r2SCAN+rVV10 predicts that monoclinic Y<sub>2</sub>Ag<sub>2</sub>Te<sub>3</sub>Se (space group Cm, monoclinic) has an elastic constant (C44) of 28.5 GPa, an elastic constant (C55) of 26.2 GPa, an elastic constant (C66) of 19.0 GPa, an elastic constant (C15) of -0.1 GPa, an elastic constant (C25) of -0.1 GPa and an elastic constant (C35) of -0.1 GPa. r²SCAN predicts that monoclinic ordered Ge<sub>0.5</sub>Si<sub>0.5</sub> (space group C2/m, monoclinic) has an elastic constant (C11) of 138 GPa, an elastic constant (C12) of 44.3 GPa, an elastic constant (C13) of 52.5 GPa, an elastic constant (C22) of 169 GPa, an elastic constant (C23) of 25.4 GPa and an elastic constant (C33) of 168 GPa. r²SCAN gives monoclinic Ag<sub>2</sub>As<sub>2</sub>O<sub>7</sub> (space group C2/c, monoclinic) an elastic constant (C11) of 50.5 GPa, an elastic constant (C12) of 38.3 GPa, an elastic constant (C13) of 39.6 GPa, an elastic constant (C22) of 129 GPa, an elastic constant (C23) of 63.2 GPa and an elastic constant (C33) of 85.4 GPa. r2SCAN+rVV10 gives KRe2O4F7 (space group P2/c) an elastic constant (C11) of 38.5 GPa, an elastic constant (C12) of 13.8 GPa, an elastic constant (C13) of 14.8 GPa, an elastic constant (C22) of 38.0 GPa, an elastic constant (C23) of 12.2 GPa and an elastic constant (C33) of 40.5 GPa. r²SCAN predicts that monoclinic La<sub>4</sub>AgAu<sub>3</sub> (space group Pm, monoclinic) has an elastic constant (C46) of 0.6 GPa. r2SCAN+rVV10 predicts that triclinic C<sub>30</sub>H<sub>28</sub>B<sub>2</sub>N<sub>2</sub>O<sub>4</sub> (space group P-1, triclinic) has an elastic constant (C45) of -2.5 GPa, an elastic constant (C46) of -1.3 GPa and an elastic constant (C56) of -2.0 GPa. r²SCAN predicts that orthorhombic La<sub>2</sub>AgAl<sub>5</sub> (space group Cmcm, orthorhombic) has an elastic constant (C11) of 107 GPa, an elastic constant (C12) of 62.1 GPa, an elastic constant (C13) of 49.9 GPa, an elastic constant (C22) of 103 GPa, an elastic constant (C23) of 30.3 GPa and an elastic constant (C33) of 144 GPa. r2SCAN+U predicts that triclinic CuNi<sub>2</sub>TeO<sub>6</sub> (space group P1, triclinic) has an elastic constant (C44) of 57.0 GPa, an elastic constant (C55) of 61.9 GPa, an elastic constant (C66) of 72.4 GPa, an elastic constant (C14) of 2.8 GPa, an elastic constant (C15) of 0.1 GPa and an elastic constant (C16) of 16.5 GPa. r²SCAN predicts that triclinic Sr<sub>5</sub>Bi<sub>3</sub>O<sub>12</sub> (space group P-1, triclinic) has an elastic constant (C44) of 55.8 GPa, an elastic constant (C55) of 46.0 GPa, an elastic constant (C66) of 63.1 GPa, an elastic constant (C14) of -2.6 GPa, an elastic constant (C15) of -2.0 GPa and an elastic constant (C16) of -4.1 GPa. r²SCAN gives Hf2Ti4TaNb2 (space group P-1) an elastic constant (C44) of 50.5 GPa, an elastic constant (C55) of 46.2 GPa, an elastic constant (C66) of 47.4 GPa, an elastic constant (C14) of -4.4 GPa, an elastic constant (C15) of 21.9 GPa and an elastic constant (C16) of -5.1 GPa. r2SCAN+rVV10 gives HgCdTe2 (space group R3m) an elastic constant (C11) of 65.4 GPa, an elastic constant (C12) of 34.1 GPa, an elastic constant (C13) of 29.8 GPa, an elastic constant (C33) of 68.3 GPa, an elastic constant (C44) of 11.6 GPa and an elastic constant (C14) of -5.6 GPa. r²SCAN gives triclinic Pb<sub>2</sub>B<sub>2</sub>O<sub>5</sub> (space group P1, triclinic) an elastic constant (C45) of -7.3 GPa, an elastic constant (C46) of 12.5 GPa and an elastic constant (C56) of 1.3 GPa. r²SCAN predicts that monoclinic KAlP<sub>4</sub>O<sub>12</sub> (space group C2/m, monoclinic) has an elastic constant (C11) of 132 GPa, an elastic constant (C12) of 8.8 GPa, an elastic constant (C13) of 30.0 GPa, an elastic constant (C22) of 118 GPa, an elastic constant (C23) of 22.2 GPa and an elastic constant (C33) of 95.2 GPa. r²SCAN gives rhombohedral V<sub>2</sub>Co<sub>3</sub>Ga<sub>2</sub> (space group R-3m, rhombohedral) an elastic constant (C11) of 305 GPa, an elastic constant (C12) of 104 GPa, an elastic constant (C13) of 111 GPa, an elastic constant (C33) of 278 GPa, an elastic constant (C44) of 55.1 GPa and an elastic constant (C14) of 1.8 GPa. r²SCAN gives Ba2V2Te2O11 (space group P21/m) an elastic constant (C46) of 0.2 GPa. r2SCAN+rVV10 predicts that orthorhombic RbCuMgSe<sub>2</sub> (space group Cmme, orthorhombic) has an elastic constant (C44) of 18.4 GPa, an elastic constant (C55) of 13.2 GPa and an elastic constant (C66) of 5.6 GPa.